Simulation summary

With DFT-LDA, we obtain for Cu₄VO₄ (I4̄, no. 82) a volume of 11 A^3/atom.